[DFT (PBE)] rock salt hafnium carbide, +1% biaxial strain in the (110) plane: density of states within about 0.2 eV of the Fermi level = 0.141 states/eV per atom, energy relative to the unstrained cell = 3.973 meV/atom, mean in-plane stress, positive in tension = 5.097 GPa
[r2SCAN meta-GGA] tetragonal RbCu4S3 (P4/mmm, No. 123): density of states within about 0.2 eV of the Fermi level = 0.478 states/eV per atom
[RPBE] rhombohedral Hf3Ti2N5 (R-3m, No. 166), -1.6% biaxial strain in the (0001) plane: density of states within about 0.2 eV of the Fermi level = 0.390 states/eV per atom
[WC] monoclinic PdNi3GeSi3 (Pm, No. 6), +2% biaxial strain in the (100) plane: density of states within about 0.2 eV of the Fermi level = 0.317 states/eV per atom
[optB88-vdW] tetragonal cupric oxide (P42/mmc, No. 131): density of states within about 0.2 eV of the Fermi level = 0.551 states/eV per atom, mean Fermi velocity = 2.988 10⁵ m/s
[DFT (PBE)] Pt2Mo-type MoNi2: density of states within about 0.2 eV of the Fermi level = 0.707 states/eV per atom, mean Fermi velocity = 3.859 10⁵ m/s
[DFT-LDA] PtCoNi6 (P4/mmm): density of states within about 0.2 eV of the Fermi level = 1.450 states/eV per atom, spin polarisation near the Fermi level = -71.06 %, largest spin moment on one atom = 1.800 μB
[WC] orthorhombic CoNbO4 (Cmmm, No. 65), at 5 GPa: density of states within about 0.2 eV of the Fermi level = 0.334 states/eV per atom
[DFT (PBE)] tetragonal ZrCuSi2 (P4/nmm, No. 129), -3% biaxial strain in the (001) plane, other dimensions held: density of states within about 0.2 eV of the Fermi level = 0.394 states/eV per atom, energy relative to the unstrained cell = 30.54 meV/atom, mean in-plane stress, positive in tension = -11.22 GPa
[r2SCAN meta-GGA] Sn2PbSi5 (Cmm2), +2% biaxial strain in the (001) plane: density of states within about 0.2 eV of the Fermi level = 0.039 states/eV per atom, energy relative to the unstrained cell = 6.983 meV/atom, mean in-plane stress, positive in tension = 2.144 GPa
[PBEsol+SOC] rhombohedral AuAl (R-3m, No. 166): density of states within about 0.2 eV of the Fermi level = 0.358 states/eV per atom, mean Fermi velocity = 10.17 10⁵ m/s
[DFT (PBEsol)] orthorhombic PtPdGe2 (Pmc21, No. 26), +3% uniaxial strain along [001], other dimensions held: density of states within about 0.2 eV of the Fermi level = 0.275 states/eV per atom, energy relative to the unstrained cell = 8.865 meV/atom, uniaxial stress, positive in tension = 5.999 GPa
[BLYP] B2 AlRh (Pm-3m): density of states within about 0.2 eV of the Fermi level = 0.341 states/eV per atom, mean Fermi velocity = 4.871 10⁵ m/s, shear modulus (Hill average) = 72.68 GPa, Young's modulus (Hill average) = 190.4 GPa, elastic constant C11 = 244.5 GPa, elastic constant C12 = 128.3 GPa
[DFT-LDA] L10 ZnPd, on the lattice of FePd: density of states within about 0.2 eV of the Fermi level = 0.264 states/eV per atom, mean Fermi velocity = 10.60 10⁵ m/s
[DFT (PBE)] orthorhombic TiGeSi (F222, No. 22), -1.5% uniaxial strain along [100]: density of states within about 0.2 eV of the Fermi level = 0.373 states/eV per atom
[DFT (PBE)] Ga2SeTe2, sheet: density of states within about 0.2 eV of the Fermi level = 0.379 states/eV per atom